Calculated properties

1. rhombohedral Sr₂AuN(112̄0) in R3̄m, #166, 3.8 Å film: r2SCAN meta-GGA electron affinity 1.71 eV
2. BaPdO$_3$(100) surface in C2/m, 14.6 Å thick film: HISS electron affinity 1.61 eV
3. Tl$_2$ZrBr$_6$ in R$\bar{3}$, nanosheet, 2 ML: rVV10 electron affinity 4.22 eV
4. GeO2 in Cc, (010) surface, 13.4 Å film: DFT-LDA (remark: doubtful: the cells may differ in a second way, such as a distortion that only some of them made, so their differences needn't come from the stated change) electron affinity 5.41 eV
5. Cs2SCl4Br2 in I4/mmm, (100) surface, 11.1 Å film: r2SCAN meta-GGA electron affinity 4.43 eV
6. lanthanum vanadate(001) surface in I4$_1$/a, 5.9 Å thick film: HSE06 hybrid DFT electron affinity 2.85 eV
7. LiC$_2$HO$_2$(010) surface in P$\bar{1}$, 14.1 Å thick film: vdW-DF-C09 electron affinity 3.27 eV
8. PbGe$_2$Br$_6$, neutral $\mathrm{V_{Br}}$ (next to 3 Ge) in a sheet, 27-atom supercell: HISS electron affinity 4.42 eV